tetragonal Mg-Ti-Pt compound Mg3TiPt4 in P4/mmm was studied in r²SCAN (remark: metallic, and in good metals electrons carry most of the heat), where its Pugh's ratio B/G equals 2.20, its longitudinal wave velocity equals 4.39 km/s, its transverse speed of sound equals 2.34 km/s, its mean sound speed equals 2.61 km/s, its T_Debye equals 312 K and its minimal lattice thermal conductivity (k_min) equals 0.81 W/(m·K).
Within r²SCAN, tetragonal NiAlON in P4/nmm is found to have a Pugh's ratio B/G of 2.88, a longitudinal wave velocity of 7.65 km/s, a transverse speed of sound of 3.73 km/s, a mean sound speed of 4.19 km/s, a T_Debye of 576 K and a minimal lattice thermal conductivity (k_min) of 1.8 W/(m·K).
Within r²SCAN+rVV10, rhombohedral lanthanum bismuth sulfide La3BiS6 in R-3 is found to have a Pugh's ratio B/G of 3.53, a longitudinal wave velocity of 4.28 km/s, a transverse speed of sound of 1.94 km/s, a mean sound speed of 2.19 km/s, a T_Debye of 211 K and a minimal lattice thermal conductivity (k_min) of 0.48 W/(m·K).
Within r²SCAN, tetragonal Ca4GeP4 in P4_2/nmc is found to have a Pugh's ratio B/G of 1.70, a longitudinal wave velocity of 6.09 km/s, a transverse speed of sound of 3.49 km/s, a mean sound speed of 3.88 km/s, a T_Debye of 402 K and a minimal lattice thermal conductivity (k_min) of 0.88 W/(m·K).
Within r²SCAN+rVV10, TiSnS4 in C2/m is found to have a Pugh's ratio B/G of 1.62, a longitudinal wave velocity of 4.19 km/s, a transverse speed of sound of 2.44 km/s, a mean sound speed of 2.70 km/s, a T_Debye of 289 K and a minimal lattice thermal conductivity (k_min) of 0.65 W/(m·K).
hexagonal Co-Ir compound CoIr5 in P-62m was studied in r²SCAN (remark: metallic, and in good metals electrons carry most of the heat), where its Pugh's ratio B/G equals 2.18, its longitudinal wave velocity equals 5.17 km/s, its transverse speed of sound equals 2.76 km/s, its mean sound speed equals 3.08 km/s, its T_Debye equals 383 K and its minimal lattice thermal conductivity (k_min) equals 1.0 W/(m·K).
tetragonal nickel iridium palladium silicide Ni2IrPdSi2 in P4mm was studied in r²SCAN (remark: metallic, and in good metals electrons carry most of the heat), where its Pugh's ratio B/G equals 3.01, its longitudinal wave velocity equals 5.66 km/s, its transverse speed of sound equals 2.71 km/s, its mean sound speed equals 3.05 km/s, its T_Debye equals 393 K and its minimal lattice thermal conductivity (k_min) equals 1.2 W/(m·K).
V7P4 in C2/m was studied in r²SCAN (remark: metallic, and in good metals electrons carry most of the heat), where its Pugh's ratio B/G equals 1.70, its longitudinal wave velocity equals 8.12 km/s, its transverse speed of sound equals 4.66 km/s, its mean sound speed equals 5.18 km/s, its T_Debye equals 662 K and its minimal lattice thermal conductivity (k_min) equals 1.8 W/(m·K).